Calculated properties

Formula	Symmetry	Method	Elastic shear modulus [GPa]	Modulus of elasticity in tension [GPa]
BaRh2Ga2	I4/mmm	r2SCAN meta-GGA	37	90
SrYAuTe3	Cmcm	r²SCAN+rVV10	13	37
RbLiO	P4/nmm	r2SCAN meta-GGA	18	41
Sr2Zn2SnN4	R-3m	r²SCAN+rVV10	81	204
TiCoB3	Cmcm	r2SCAN meta-GGA	229	539
Ge2ON2	Cmc21	r2SCAN meta-GGA	66	157
NaCoGeO4	P2/m	r2SCAN meta-GGA	60	151
NaMn2CrO6	P63/mcm	r²SCAN+rVV10	32	83